Mn4CuSn2Sb2 in P-6m2 / DFT-r2SCAN / atomic volume: 19.8 Å3/atom